Computed values

Ba2Mg3Pt2 (space group C2/m) by DFT-r2SCAN -> bulk modulus 42 GPa
CuPdSnS4 (space group Imma) by DFT-r2SCAN -> bulk modulus 90 GPa
Mn2Zn5Ga (space group Pbam) by DFT-r2SCAN -> bulk modulus 93 GPa
Ag1 Al3 Zr2 (space group R-3m) by DFT-r2SCAN -> bulk modulus 121 GPa
Rh1 Si1 Ta1 (space group Pnma) by DFT-r2SCAN -> bulk modulus 256 GPa
VFeB3 (space group Cmcm) by DFT-r2SCAN -> bulk modulus 276 GPa
Hf1 Mg1 Rh4 Sc2 (space group R-3m) by DFT-r2SCAN -> bulk modulus 156 GPa
Ag1 Sr2 Zn3 (space group Cm) by DFT-r2SCAN -> bulk modulus 41 GPa
ScMnRh2 (space group P4/mmm) by DFT-r2SCAN -> bulk modulus 159 GPa
Mg1 Mn1 Sn1 (space group P4/nmm) by DFT-r2SCAN -> bulk modulus 54 GPa
Tb3InN (space group Pm-3m) by DFT-r2SCAN -> bulk modulus 93 GPa
Al3 Cu2 Ni1 Sc2 Zr1 (space group Amm2) by DFT-r2SCAN -> bulk modulus 117 GPa